DFT results

* L21 LuAu₂In: DFT-r2SCAN magnetic moment 0.00 μB per atom